[r²SCAN+U] gamma-CoV2O6 (P-1): ρ_calc = 4.28 g/cc, energy above the convex hull of competing phases = -2 meV per atom
[r²SCAN+rVV10] NbO2 (Pbcn): total magnetic moment per atom = 0.3 μB/atom
[r²SCAN] Sr7LaPt2 (C2): calculated electronic band gap = 0.0 eV
[r²SCAN] Ta5W2Mo2B2 (Cmmm): bulk modulus B_0 = 266 GPa